Calculated properties

We ran r²SCAN+SOC on the (11-20) surface of TaNb2WC4 (R3m) (thickness t = 7.8 Å) and found that its DOS near EF (about ±0.2 eV) is 0.407 states/eV per atom. We ran DFT-PBEsol on the (11-20) surface of Zr3MoAl2N2 (P3m1) (thickness t = 4.8 Å) and found that its DOS near EF (about ±0.2 eV) is 0.625 states/eV per atom. When the (010) surface of NiCuAl (Cmcm) (17.6 Å film) is calculated with DFT-PBEsol, the DOS near EF (about ±0.2 eV) is 0.415 states/eV per atom. We ran rev-vdW-DF2 on the (010) surface of Ta5Sn (Cmmm) (thickness t = 20.5 Å) and found that its DOS near EF (about ±0.2 eV) is 0.901 states/eV per atom. We ran r²SCAN+rVV10+SOC on the (110) surface of Sc2PdAg (Fm-3m) (7.0 Å film) and found that its DOS near EF (about ±0.2 eV) is 0.783 states/eV per atom. When the (010) surface of CoCrP2 (P2_1/m) (thickness t = 10.7 Å) is calculated with DFT-PBEsol, the DOS near EF (about ±0.2 eV) is 0.769 states/eV per atom, the spin polarization near EF is 3.25 % and the highest spin moment of any atom is 1.331 μB. When the (100) surface of CaNiRuGe2 (I-4m2) (thickness t = 4.0 Å) is calculated with optB86b-vdW, the DOS near EF (about ±0.2 eV) is 0.657 states/eV per atom. We ran DFT (LDA) on FeCoNi3 (Cmcm) and found that its DOS near EF (about ±0.2 eV) is 0.986 states/eV per atom, its spin polarization near EF is -67.14 % and its highest spin moment of any atom is 2.677 μB. When the (100) surface of V4NiGa (Cmmm) (thickness t = 7.8 Å) is calculated with DFT-r2SCAN, the DOS near EF (about ±0.2 eV) is 0.973 states/eV per atom. We ran DFT-PBEsol on a (101) film of Pd4Si (about 9 Å thick, with Pt for the outermost Pd) and found that its DOS near EF (about ±0.2 eV) is 0.478 states/eV per atom. We ran rMS-RPBEl on the (001) surface of TaSn (P2_13) (thickness t = 13.5 Å) and found that its DOS near EF (about ±0.2 eV) is 0.488 states/eV per atom. When Sc5Fe (C2/m) is calculated with vdW-DF-C09, the DOS near EF (about ±0.2 eV) is 1.256 states/eV per atom. We ran DFT (LDA) on the (110) surface of LiMgPdSn (F-43m) (thickness t = 9.1 Å) and found that its DOS near EF (about ±0.2 eV) is 0.335 states/eV per atom. We ran DFT-r2SCAN on V4AuSiC2 (P-6m2) and found that its DOS near EF (about ±0.2 eV) is 0.648 states/eV per atom. We ran BEEF-vdW on the (010) surface of Sc5SnTe5 (C2/m) (thickness t = 8.7 Å) and found that its DOS near EF (about ±0.2 eV) is 0.413 states/eV per atom. We ran SG4 on the (100) surface of Ta2Co (I4/mcm) (9.1 Å film) and found that its DOS near EF (about ±0.2 eV) is 1.083 states/eV per atom. When the (11-20) surface of Hf4C2AsS (P-6m2) (5.0 Å film) is calculated with DFT-HSE06, the DOS near EF (about ±0.2 eV) is 0.320 states/eV per atom. We ran DFT-HSE06 on the (001) surface of Nb11W (Immm) (thickness t = 14.7 Å) and found that its DOS near EF (about ±0.2 eV) is 0.747 states/eV per atom. When the (001) surface of plutonium ditelluride (P4/nmm) (thickness t = 8.7 Å) is calculated with DFT-HSE06, the DOS near EF (about ±0.2 eV) is 0.149 states/eV per atom, the spin polarization near EF is 22.20 % and the highest spin moment of any atom is 4.950 μB. We ran TASK on Ta2Ru (P4/mmm) and found that its DOS near EF (about ±0.2 eV) is 0.714 states/eV per atom. When the (11-20) surface of Ni2CuAl2 (R3m) (8.0 Å film) is calculated with DFT-PBEsol, the DOS near EF (about ±0.2 eV) is 0.576 states/eV per atom. When the (10-10) surface of La3ZnIn2 (P-3m1) (thickness t = 9.4 Å) is calculated with DFT-r2SCAN, the DOS near EF (about ±0.2 eV) is 0.813 states/eV per atom. We ran DFT-PBEsol on the (001) surface of ZrPtPd2 (Cmcm) (thickness t = 4.6 Å) and found that its DOS near EF (about ±0.2 eV) is 0.670 states/eV per atom. We ran DFT-PBEsol on Y6GaAs2 (P-62m) and found that its DOS near EF (about ±0.2 eV) is 1.548 states/eV per atom.